When Li substituting for Cu (site 2 of 2) in Cu3AsSe4 [I-42m] (1 in 12) is calculated with r2SCAN, the substitution energy is -1.59 eV.

We ran r2SCAN on In on the Zn site (In$_\text{Zn}$) in Ti$_2$PdZn [F-43m, No. 216] (substituted fraction x = 1/8) and found that its substitution energy is -0.28 eV.

When Mo on the Lu site (Mo$_\text{Lu}$) in M'-type lutetium tantalate (substituted fraction x = 1/4) is calculated with mBEEF (remark: doubtful: it includes the strain energy of another functional's geometry), the substitution energy is 6.01 eV.

We ran r2SCAN+rVV10 on Zn on the Mn site (Zn$_\text{Mn}$) in Ca$_2$MnSbO$_6$ [P2$_1$/m, No. 11] (substituted fraction x = 1/4) (remark: not the ground state; doubtful: it includes the strain energy of another functional's geometry) and found that its substitution energy is 1.75 eV.

When Mo on the W site (Mo$_\text{W}$) in barium tungstate [C2/c, No. 15] (substituted fraction x = 1/4) is calculated with LDA (remark: doubtful: it includes the strain energy of another functional's geometry), the substitution energy is 0.74 eV.

When Mn on the Co site (Mn$_\text{Co}$) in CoNiAs [F-43m, No. 216] (substituted fraction x = 1/8) is calculated with r2SCAN, the substitution energy is 0.36 eV.

When Ag on the Au site (Ag$_\text{Au}$) (site 2 of 5) in Au$_{14}$ZnIn [P4/mmm, No. 123] (substituted fraction x = 1/28) is calculated with PBEsol, the substitution energy is -0.18 eV.

We ran SevenNet-0+D3(BJ) (machine-learned potential) on Ge on the Ga site (Ge$_\text{Ga}$) (site 3 of 4) in Ga$_3$PSb$_2$ [R3, No. 146] (substituted fraction x = 1/24) and found that its substitution energy is 0.54 eV.

We ran r2SCAN+rVV10 on Co on the Pd site (Co$_\text{Pd}$) in PdAl$_2$ [Fm-3m, No. 225] (substituted fraction x = 1/8) (remark: doubtful) and found that its substitution energy is 1.20 eV.

We ran LDA on F substituting for O (next to 3 Al and 1 Mg) in Mg2GaAl3O8 [R3m] (1 in 32) (remark: doubtful: it includes the strain energy of another functional's geometry) and found that its substitution energy is 1.54 eV.

When Cd on the Ga site (Cd$_\text{Ga}$) (site 3 of 3) in Ga$_3$Al$_5$P$_5$As$_3$ [Cm, No. 8] (substituted fraction x = 1/6) is calculated with r2SCAN+SOC, the substitution energy is 1.53 eV.

We ran PBEsol on Cl on the Se site (Cl$_\text{Se}$) in Tl$_3$VSe$_4$ [I-43m, No. 217] (substituted fraction x = 1/16) and found that its substitution energy is -0.35 eV.

When Fe on the Sn site (Fe$_\text{Sn}$) in Zn$_2$SnSiN$_4$ [I-4, No. 82] (substituted fraction x = 1/5) is calculated with HSE06, the substitution energy is 1.35 eV.

We ran PBEsol on P on the N site (P$_\text{N}$) in Hf$_2$CN [I4$_1$/amd, No. 141] (substituted fraction x = 1/8) and found that its substitution energy is 3.23 eV.

We ran r2SCAN+D3(BJ) on P on the Te site (P$_\text{Te}$) (site 1 of 2) in SnPtS$_3$Te [Cm, No. 8] (substituted fraction x = 1/4) and found that its substitution energy is 0.78 eV.

When Ag substituting for In (site 1 of 3) in In5Sn3 [P4/mmm] (1 in 20) is calculated with r2SCAN, the substitution energy is 0.24 eV.

We ran HSE06 on Ga on the Pb site (Ga$_\text{Pb}$) in CaPb$_4$S$_5$ [I4/m, No. 87] (substituted fraction x = 1/12) (remark: doubtful: it includes the strain energy of another functional's geometry) and found that its substitution energy is 1.14 eV.

We ran LDA on Ge on the Ga site (Ge$_\text{Ga}$) (site 1 of 3) in Ga$_3$Al$_4$N$_7$ [Cm, No. 8] (substituted fraction x = 1/6) (remark: doubtful: it includes the strain energy of another functional's geometry) and found that its substitution energy is 2.32 eV.

When I on the Br site (I$_\text{Br}$) (next to 2 Lu) in a sheet of LuScS$_2$Br$_2$ (substituted fraction x = 1/12) is calculated with SevenNet-0 (machine-learned potential), the substitution energy is 0.62 eV.

We ran HSE06 on S on the P site (S$_\text{P}$) in AgIn$_3$P$_2$Te$_2$ [P-4m2, No. 115] (substituted fraction x = 1/8) and found that its substitution energy is 0.34 eV.

When Pb on the Ga site (Pb$_\text{Ga}$) (site 2 of 2) in CaGa$_4$O$_7$ [C2/c, No. 15] (substituted fraction x = 1/8) is calculated with MACE-MPA-0 (machine-learned potential), the substitution energy is 3.38 eV.

When Hg on the Zn site (Hg$_\text{Zn}$) (next to 2 Se and 2 Te) in Zn$_4$SSe$_2$Te [Amm2, No. 38] (substituted fraction x = 1/16) is calculated with r2SCAN+D3(BJ)-ATM+SOC (remark: doubtful: it includes the strain energy of another functional's geometry), the substitution energy is 1.33 eV.

When Pt on the Ni site (Pt$_\text{Ni}$) in nickel cobaltite [I4$_1$/amd, No. 141] (substituted fraction x = 1/4) is calculated with r2SCAN (remark: doubtful: it includes the strain energy of another functional's geometry), the substitution energy is 3.49 eV.

We ran MACE-MPA-0 (machine-learned potential) on N substituting for C in Ta4GaAlC2 [P-6m2] (1 in 8) and found that its substitution energy is -0.30 eV.

When Te on the Se site (Te$_\text{Se}$) (3-fold site) in Se$_2$Cl [C2/m, No. 12] (substituted fraction x = 1/24) is calculated with rVV10, the substitution energy is -0.23 eV.

We ran MACE-MPA-0 (machine-learned potential) on Ta on the Ti site (Ta$_\text{Ti}$) (15-fold site) in Ti$_3$Pt$_2$Si$_3$ [Cmcm, No. 63] (substituted fraction x = 1/18) and found that its substitution energy is 0.61 eV.

We ran HSE06 on S on the P site (S$_\text{P}$) in copper(I) phosphide [P6$_3$cm, No. 185] (substituted fraction x = 1/6) (remark: doubtful: it includes the strain energy of another functional's geometry) and found that its substitution energy is 0.73 eV.

We ran MS2 on Hf substituting for Zr in half-Heusler ZrPdGe [F-43m] (1 in 8) (remark: doubtful: it includes the strain energy of another functional's geometry) and found that its substitution energy is 0.23 eV.

When Zn on the Ge site (Zn$_\text{Ge}$) in SrMg$_6$Ge$_2$ [P4/mmm, No. 123] (substituted fraction x = 1/8) is calculated with PBEsol (remark: doubtful), the substitution energy is 0.55 eV.

When Al on the In site (Al$_\text{In}$) in Ti$_4$InSnC$_2$ [P-6m2, No. 187] (substituted fraction x = 1/4) is calculated with r2SCAN, the substitution energy is 0.10 eV.

We ran r2SCAN+D3(BJ)-ATM on Ga on the Si site (Ga$_\text{Si}$) (next to 1 Ge, 4 Si and 5 W) in WGeSi [P4mm, No. 99] (substituted fraction x = 1/16) and found that its substitution energy is 0.48 eV.

When Ag on the In site (Ag$_\text{In}$) in Pt$_9$ZnIn$_2$ [P4/mmm, No. 123] (substituted fraction x = 1/4) is calculated with MS1 (remark: doubtful: it includes the strain energy of another functional's geometry), the substitution energy is 1.95 eV.